DFT results

| crystal | space group | functional | colour CIELAB (L*) | colour CIELAB (a*) | colour CIELAB (b*) | colour CIELAB (C*) |
|---|---|---|---|---|---|---|
| YPt<sub>3</sub>Ga<sub>4</sub> | P4/mmm | DFT (r2SCAN) | 82 | 2 | 19 | 19 |
| Sc<sub>2</sub>FeGeC | P4/mmm | DFT (r2SCAN) | 73 | 0.00 | -1 | 1 |
| Zr<sub>2</sub>V<sub>3</sub>Rh | R-3m | DFT (r2SCAN) | 83 | 0.00 | 7 | 7 |
| BaCa<sub>2</sub>YAu<sub>4</sub> | R-3m | DFT (r2SCAN) | 77 | -5 | 21 | 21 |